Simulation summary

According to r²SCAN, the (001) face of NiIr (space group #141) (NiIr-terminated, with NiIr beneath) has an outer atoms move out from slab middle (Ni) of -0.04 Å and an outer atoms move out from slab middle (Ir) of -0.08 Å.